| crystal | symmetry | case | theory | remark | result |
|---|---|---|---|---|---|
| PbInGaO$_4$ | Imma | - | LDA | doubtful: it includes the strain energy of another functional's geometry | PbIn$_2$O$_4$–PbGa$_2$O$_4$ mixing energy (Fd$\bar{3}$m endmembers as reference) -20.00 meV atom⁻¹ |
| Ba$_2$CuSi$_2$O$_7$ | P$\bar{4}$2$_1$m | chlorine substituting for oxygen (Cl$_\text{O}$) (site 1 of 3), substitution level 1/28 | r2SCAN | - | net spin magnetisation per cell 3 Bohr magnetons; maximum local spin moment 0.628 Bohr magnetons |
| RhNbSe$_2$Te$_2$ | Pm | sheet, 1 layer thick | r²SCAN+rVV10 | doubtful | EA 5.03 eV |
| WSnS$_4$ | Pmmn | sheet, 3-layer stack | HISS | - | workfunction 6.36 eV |
| CaH$_2$PbO$_2$Br$_2$ | Cm | iodine substituting for bromine (I$_\text{Br}$) (site 2 of 2), substitution level 1/8 | PET-OMat-S (machine-learned potential) | - | substitution energy E$_{sub}$ 0.64 eV |
| Zr2CoNiSb2 | I-42d | (110) surface, 8.5 Å film | BEEF-vdW | - | workfunction 4.25 eV |
| CoGa$_2$(010) surface | Fddd | film 8.7 angstroms in thickness | HSE06 | doubtful: it includes the strain energy of another functional's geometry | E$_{surf}$ 1.45 J/m2 |
| MgTl$_2$Cl$_4$(001) surface | C2/m | film 15.1 angstroms in thickness | HSE06 | - | E$_{surf}$ 0.07 J/m2 |